Simulation summary

compound & method & result \\
\hline
Sn(100) on NaTaO3(120) (orthorhombic perovskite structure) & r2SCAN+rVV10 & equilibrium interfacial distance d0 2.07 Å \\
KLaTe2(0001) with a PbBr2(001) overlayer & r2SCAN+rVV10 with HSE06 band edges & valence band lineup (film measured from the substrate) -2.99 eV \\